First-principles data

We ran DFT-PBEsol on Al2 As5 B2 Ga1 (Imm2) (-1% uniaxial deformation along [100]) and found that its lowest optical phonon at the zone centre (negative if imaginary) is 62.93 cm⁻¹. When wurtzite InAs (P63mc) (+3% biaxial strain in the (0001) plane) is calculated with PET-OMAD-S (machine-learned potential), the lowest optical phonon at the zone centre (negative if imaginary) is 42.29 cm⁻¹.